{"compound": "trigonal C2 Hf1 Ta3", "space_group": "No. 164", "method": "DFT (r2SCAN)", "average volume of hafnium atoms by Bader partitioning [Å³]": 13.3, "average volume of tantalum atoms by Bader partitioning [Å³]": 16.5, "average volume of carbon atoms by Bader partitioning [Å³]": 11.7}
{"compound": "carbon tet-III", "method": "r2SCAN+rVV10", "average volume of carbon atoms by Bader partitioning [Å³]": 6.0, "average volume of chlorine atoms by Bader partitioning [Å³]": 28.5}
{"compound": "orthorhombic Ba1 Si4 Sr1", "space_group": "No. 62", "method": "DFT (r2SCAN)", "average volume of barium atoms by Bader partitioning [Å³]": 28.0, "average volume of strontium atoms by Bader partitioning [Å³]": 21.7, "average volume of silicon atoms by Bader partitioning [Å³]": 29.9}
{"compound": "Hf2GaBi3", "space_group": "P-4m2", "method": "DFT (r2SCAN)", "average volume of hafnium atoms by Bader partitioning [Å³]": 16.7, "average volume of gallium atoms by Bader partitioning [Å³]": 20.1, "average volume of bismuth atoms by Bader partitioning [Å³]": 30.3}
{"compound": "monoclinic O8 Pt3 Ra2", "space_group": "No. 12", "method": "DFT (r2SCAN)", "average volume of radium atoms by Bader partitioning [Å³]": 30.0, "average volume of platinum atoms by Bader partitioning [Å³]": 13.6, "average volume of oxygen atoms by Bader partitioning [Å³]": 13.4}
{"compound": "orthorhombic Hf1 In5 Pd6", "space_group": "No. 65", "method": "DFT (r2SCAN)", "average volume of hafnium atoms by Bader partitioning [Å³]": 13.2, "average volume of palladium atoms by Bader partitioning [Å³]": 18.9, "average volume of indium atoms by Bader partitioning [Å³]": 16.7}
{"compound": "Y2Au4ZnIn", "space_group": "P4/mmm", "method": "DFT (r2SCAN)", "average volume of yttrium atoms by Bader partitioning [Å³]": 14.2, "average volume of gold atoms by Bader partitioning [Å³]": 24.8, "average volume of zinc atoms by Bader partitioning [Å³]": 14.9, "average volume of indium atoms by Bader partitioning [Å³]": 19.6}
{"compound": "triclinic La1 N3 V1", "space_group": "No. 1", "method": "DFT (r2SCAN)", "average volume of lanthanum atoms by Bader partitioning [Å³]": 18.2, "average volume of vanadium atoms by Bader partitioning [Å³]": 7.6, "average volume of nitrogen atoms by Bader partitioning [Å³]": 12.9}
{"compound": "hexagonal Mn2 Nb1", "space_group": "No. 194", "method": "DFT (r2SCAN)", "average volume of niobium atoms by Bader partitioning [Å³]": 16.3, "average volume of manganese atoms by Bader partitioning [Å³]": 13.8}
{"compound": "orthorhombic Ge1 S1 Se1", "space_group": "No. 25", "method": "r2SCAN+rVV10", "average volume of germanium atoms by Bader partitioning [Å³]": 14.2, "average volume of selenium atoms by Bader partitioning [Å³]": 30.3, "average volume of sulfur atoms by Bader partitioning [Å³]": 28.4}
{"compound": "AuGe", "space_group": "P63/mmc", "method": "DFT (r2SCAN)", "average volume of gold atoms by Bader partitioning [Å³]": 21.7, "average volume of germanium atoms by Bader partitioning [Å³]": 17.6}
{"compound": "Mg2Rh2P", "space_group": "P4/mbm", "method": "DFT (r2SCAN)", "average volume of magnesium atoms by Bader partitioning [Å³]": 6.0, "average volume of rhodium atoms by Bader partitioning [Å³]": 23.9, "average volume of phosphorus atoms by Bader partitioning [Å³]": 18.8}
{"compound": "monoclinic Ag1 S2 Y1", "space_group": "No. 10", "method": "DFT (r2SCAN)", "average volume of silver atoms by Bader partitioning [Å³]": 22.2, "average volume of yttrium atoms by Bader partitioning [Å³]": 14.4, "average volume of sulfur atoms by Bader partitioning [Å³]": 28.5}
{"compound": "rhombohedral Cd1 K4 P2", "space_group": "No. 166", "method": "r2SCAN+rVV10", "average volume of potassium atoms by Bader partitioning [Å³]": 25.6, "average volume of cadmium atoms by Bader partitioning [Å³]": 39.7, "average volume of phosphorus atoms by Bader partitioning [Å³]": 50.3}
{"compound": "monoclinic O10 Sr1 V4", "space_group": "No. 8", "method": "r2SCAN+U", "average volume of strontium atoms by Bader partitioning [Å³]": 17.5, "average volume of vanadium atoms by Bader partitioning [Å³]": 6.9, "average volume of oxygen atoms by Bader partitioning [Å³]": 14.3}
{"compound": "Ce4Rh12Si", "space_group": "Im-3m", "method": "DFT (r2SCAN)", "average volume of cerium atoms by Bader partitioning [Å³]": 16.7, "average volume of rhodium atoms by Bader partitioning [Å³]": 17.1, "average volume of silicon atoms by Bader partitioning [Å³]": 8.3}
{"compound": "monoclinic Ca2 La1 S4 Y1", "space_group": "No. 10", "method": "DFT (r2SCAN)", "average volume of calcium atoms by Bader partitioning [Å³]": 13.3, "average volume of lanthanum atoms by Bader partitioning [Å³]": 22.0, "average volume of yttrium atoms by Bader partitioning [Å³]": 15.9, "average volume of sulfur atoms by Bader partitioning [Å³]": 30.1}
{"compound": "tetragonal Ba2 Cu1 Ge3 Pd4", "space_group": "No. 115", "method": "DFT (r2SCAN)", "average volume of barium atoms by Bader partitioning [Å³]": 24.4, "average volume of palladium atoms by Bader partitioning [Å³]": 21.4, "average volume of copper atoms by Bader partitioning [Å³]": 15.4, "average volume of germanium atoms by Bader partitioning [Å³]": 19.2}
{"compound": "orthorhombic F3 Mo1 O2 Tl1", "space_group": "No. 74", "method": "r2SCAN+rVV10", "average volume of thallium atoms by Bader partitioning [Å³]": 29.1, "average volume of molybdenum atoms by Bader partitioning [Å³]": 8.9, "average volume of oxygen atoms by Bader partitioning [Å³]": 16.3, "average volume of fluorine atoms by Bader partitioning [Å³]": 13.8}
{"compound": "monoclinic Ir1 La1 Y1", "space_group": "No. 12", "method": "DFT (r2SCAN)", "average volume of lanthanum atoms by Bader partitioning [Å³]": 26.4, "average volume of yttrium atoms by Bader partitioning [Å³]": 16.7, "average volume of iridium atoms by Bader partitioning [Å³]": 37.5}
{"compound": "AgAsS2", "space_group": "P21", "method": "DFT (r2SCAN)", "average volume of silver atoms by Bader partitioning [Å³]": 20.6, "average volume of arsenic atoms by Bader partitioning [Å³]": 18.4, "average volume of sulfur atoms by Bader partitioning [Å³]": 23.8}
{"compound": "orthorhombic Ca2 Sn1 Zn5", "space_group": "No. 63", "method": "DFT (r2SCAN)", "average volume of calcium atoms by Bader partitioning [Å³]": 14.5, "average volume of zinc atoms by Bader partitioning [Å³]": 19.6, "average volume of tin atoms by Bader partitioning [Å³]": 36.4}
{"compound": "orthorhombic B4 Ca1 Se7", "space_group": "No. 31", "method": "DFT (r2SCAN)", "average volume of calcium atoms by Bader partitioning [Å³]": 16.0, "average volume of boron atoms by Bader partitioning [Å³]": 6.9, "average volume of selenium atoms by Bader partitioning [Å³]": 26.8}
{"compound": "Mn2AlB2", "space_group": "P4/mbm", "method": "DFT (r2SCAN)", "average volume of manganese atoms by Bader partitioning [Å³]": 10.4, "average volume of aluminum atoms by Bader partitioning [Å³]": 4.1, "average volume of boron atoms by Bader partitioning [Å³]": 9.5}
{"compound": "monoclinic Al2 Ba1 S6 Sn1", "space_group": "No. 15", "method": "r2SCAN+rVV10", "average volume of barium atoms by Bader partitioning [Å³]": 25.2, "average volume of aluminum atoms by Bader partitioning [Å³]": 5.2, "average volume of tin atoms by Bader partitioning [Å³]": 16.0, "average volume of sulfur atoms by Bader partitioning [Å³]": 30.8}
{"compound": "monoclinic Ca2 Mg4 Zn3", "space_group": "No. 12", "method": "DFT (r2SCAN)", "average volume of calcium atoms by Bader partitioning [Å³]": 16.9, "average volume of magnesium atoms by Bader partitioning [Å³]": 12.7, "average volume of zinc atoms by Bader partitioning [Å³]": 33.4}
{"compound": "orthorhombic Br1 Lu3 O4", "space_group": "No. 63", "method": "DFT (r2SCAN)", "average volume of lutetium atoms by Bader partitioning [Å³]": 12.7, "average volume of oxygen atoms by Bader partitioning [Å³]": 14.7, "average volume of bromine atoms by Bader partitioning [Å³]": 32.7}
{"compound": "monoclinic C20H15AuN2Sn", "space_group": "No. 15", "method": "r2SCAN+rVV10", "average volume of nitrogen atoms by Bader partitioning [Å³]": 20.7, "average volume of hydrogen atoms by Bader partitioning [Å³]": 6.7, "average volume of gold atoms by Bader partitioning [Å³]": 29.8, "average volume of tin atoms by Bader partitioning [Å³]": 15.9, "average volume of carbon atoms by Bader partitioning [Å³]": 12.0}
{"compound": "orthorhombic Pd4 Sn1", "space_group": "No. 43", "method": "DFT (r2SCAN)", "average volume of palladium atoms by Bader partitioning [Å³]": 16.1, "average volume of tin atoms by Bader partitioning [Å³]": 15.6}
{"compound": "tetragonal In12 Mg3 Zn1", "space_group": "No. 123", "method": "DFT (r2SCAN)", "average volume of magnesium atoms by Bader partitioning [Å³]": 8.5, "average volume of zinc atoms by Bader partitioning [Å³]": 20.0, "average volume of indium atoms by Bader partitioning [Å³]": 28.3}
{"compound": "orthorhombic Cu5 Pd6 Ta1", "space_group": "No. 65", "method": "DFT (r2SCAN)", "average volume of tantalum atoms by Bader partitioning [Å³]": 12.4, "average volume of palladium atoms by Bader partitioning [Å³]": 15.9, "average volume of copper atoms by Bader partitioning [Å³]": 11.4}
{"compound": "cubic Mn1 O6 Pu1 Ra2", "space_group": "No. 225", "method": "r2SCAN+U", "average volume of radium atoms by Bader partitioning [Å³]": 24.2, "average volume of manganese atoms by Bader partitioning [Å³]": 7.1, "average volume of plutonium atoms by Bader partitioning [Å³]": 15.2, "average volume of oxygen atoms by Bader partitioning [Å³]": 12.7}